Calculated properties

- 6-atom Ta cluster on bare β-Si3N4(0001), most stable structure located, not reacted with the substrate: r2SCAN+rVV10 (remark: this method missed its lab check; rests on an intact structure that is metastable against reacting with the surface; the surface is metastable, as it has a lower form; the flat form isn't level) energy per atom relative to the bulk metal 0.97 eV, binding energy per atom against free atoms (positive if bound) 7.34 eV, energy to split into adsorbed clusters of 4 and 2 atoms -1.92 eV, energy to split into adsorbed clusters of 3 and 3 atoms -2.04 eV
- a 5-atom Mg cluster on bare InP(110), lowest form found, unreacted with the surface: GGA-PBEsol (remark: the same calculation in r2SCAN+rVV10 missed its lab check; a larger cell may hold a lower, longer shape; the flat form isn't level) energy per atom relative to the bulk metal 0.07 eV, binding energy per atom against free atoms (positive if bound) 1.64 eV, energy to split into adsorbed clusters of 3 and 2 atoms 0.24 eV
- Pd 3-atom cluster supported on TiN(111) with a complete O layer occupying the next layer of N sites, most stable structure located, not reacted with the substrate: RPBE (remark: the same calculation in r2SCAN+rVV10 missed its lab check; this method wrongly makes the bulk metal magnetic; an idealized termination) energy per atom relative to the bulk metal 1.83 eV
- cluster of 5 Fe atoms on the bare GaN(10-10) surface, most stable structure located, not reacted with the substrate: r2SCAN+rVV10 (remark: this method missed its lab check) energy per atom relative to the bulk metal 1.30 eV, binding energy per atom against free atoms (positive if bound) 3.58 eV, energy to split into adsorbed clusters of 3 and 2 atoms 1.65 eV
- 2-atom W cluster on Cl-covered Si(100)-(2×1), each dimer atom bearing one Cl, minimum-energy geometry found, adsorbate–surface reaction allowed: r2SCAN+rVV10 (remark: this method missed its lab check; it reacts with the surface, and a lower structure may well be missing) energy per atom relative to the bulk metal 2.47 eV, binding energy per atom against free atoms (positive if bound) 5.89 eV